1. (1 0 0) β-NaFeO2-type zinc germanium nitride surface, slab thickness = 13.6 Å: GGA-PBE VBM depth below vacuum 5.49 eV
2. δ-GaSe (P63mc), sheet, 3 layers: PBE+D3(BJ) VBM depth below vacuum 5.32 eV [experiment: GaSe (phase not stated): ionisation energy 5.4 eV]
3. bismuth selenochloride (BiSeCl) (Pnma), (0 1 0) facet, slab thickness = 8.3 Å: DFT-LDA VBM depth below vacuum 6.14 eV
4. (1 1 0) thortveitite-type cadmium pyroarsenate surface, slab thickness = 5.6 Å: GGA-PBEsol VBM depth below vacuum 7.47 eV